r2SCAN meta-GGA gives Fe₂Pt₉Ga [P4/mmm, tetragonal] a formation energy of -0.35 eV/atom.
r²SCAN+U gives Ni₃Ti₂Te₃O₁₆ [Cm, monoclinic] a largest spin moment within a sphere of 1.69 μB.
r²SCAN+rVV10 gives KBeInI₄ [P2₁/m, monoclinic] a computed least direct gap of 3.58 eV and a computed band gap with spin-orbit coupling of 3.11 eV.
HSE06 hybrid DFT gives Na₂Tl₃InBr₆ [C2/m, monoclinic] a computed least direct gap of 2.51 eV, a computed band gap with spin-orbit coupling of 2.28 eV and a computed least direct gap with spin-orbit coupling of 2.38 eV.
r²SCAN shifted to the HSE06 gap gives Pb2ZrTiO6 [Pm] an onset of direct absorption at 1 per μm of 4.10 eV, a computed onset above band gap of 0.60 eV, an onset of direct absorption at 10 per μm of 4.53 eV, a direct absorption at 589 nm of 0.00 per μm and an efficiency of an ideal solar cell 0.5 μm thick by direct absorption of 0.1 %.
r2SCAN meta-GGA predicts that K₂Zn(H₂P₂O₇)₂·2H₂O [P1̄, triclinic] has an electron mass (at 8° from [011]) of 0.50 m_e, an electron mass (at 15° from [11−1]) of 0.52 m_e and an electron mass (at 16° from [1−10]) of 0.55 m_e.
r2SCAN meta-GGA predicts that KPd₂O₃ [R3̄m, rhombohedral] has a quadrupole coupling size (O) of 2.89 MHz and a highest NQR line (O) of 0.772 MHz.
r2SCAN meta-GGA gives La₃Pd₄Pt₂Si₆ [P4mm, tetragonal] a resistivity times mean free path along worst axis of 43.9 ×10⁻¹⁶ Ω m².
r2SCAN meta-GGA predicts that Ti₄FeZn₃ [P4/mmm, tetragonal] has a states at the Fermi level per eV per atom of its element (Ti 3d) of 0.52, a states at the Fermi level per eV per atom of its element (Fe 3d) of 0.32 and a states at the Fermi level per eV per atom of its element (Zn 3d) of 0.008.
r2SCAN meta-GGA gives HfVCAs [P3̄m1, trigonal] an electrons per atom (filled shells, Hf 5d) of 3.0, an electrons per atom (filled shells, V 3d) of 3.9, a band centre from the Fermi level (filled shells, V 3d) of -2.74 eV, an electrons per atom (filled shells, C 2p) of 3.3, a band centre from the Fermi level (filled shells, C 2p) of -4.06 eV and an electrons per atom (filled shells, As 4s) of 1.6.
r²SCAN+U gives Ba₂CuWO₆ [C2, monoclinic] an energy above hull of 28 meV/atom and a density of 7.34 g/cm³.
r2SCAN meta-GGA predicts that Sc₄GaSiC₂ [P6̄m2, hexagonal] has a reflectance (450 nm) of 43 %, a reflectance (550 nm) of 52 %, a reflectance (633 nm) of 57 % and a reflectance (650 nm) of 57 %.